When a neutral In-on-Ag antisite defect (site 1 of 4) in Ag$_3$In$_2$GaSe$_6$ [C2] (24-atom cell) is calculated with HSE06, the mean outward shift of the defect site's first shell of neighbours is 0.323 Å and the largest shift of a host atom is 0.549 Å.
We ran r²SCAN on a neutral Ca vacancy defect in Ba$_5$Ca [Amm2] (36-atom cell) and found that its mean outward shift of the defect site's first shell of neighbours is 0.015 Å and its largest shift of a host atom is 0.153 Å.